Computed values

When orthorhombic Mg1 Ta1 Ti2 (Cmmm, no. 65) is calculated with DFT (PBEsol), the B0 is 97 GPa.

When orthorhombic Al4 Mo1 Pt2 Ti1 (Pmmm, no. 47) is calculated with PET-OMAD-S (machine-learned potential), the B0 is 166 GPa.

When Al3InSi2S2 (C2) is calculated with DFT (PBEsol), the B0 is 64 GPa.

We ran DFT (PBEsol) on Sr2CuAl (R3m) and found that its B0 is 21 GPa.

When hexagonal Al3 Au1 Si2 Zr3 (P-62m, no. 189) is calculated with HSE06 hybrid DFT, the B0 is 138 GPa.

We ran PET-OMat-S (machine-learned potential) on orthorhombic C1 Pb1 Si1 (Imm2, no. 44) and found that its B0 is 80 GPa.

We ran DFT (PBEsol) on tetragonal Ag1 In2 Li1 Se4 (I-4, no. 82) and found that its B0 is 41 GPa.

We ran PET-OMat-S (machine-learned potential) on tetragonal Ca1 Ge1 Pt2 Ti1 (I-4m2, no. 119) and found that its B0 is 108 GPa.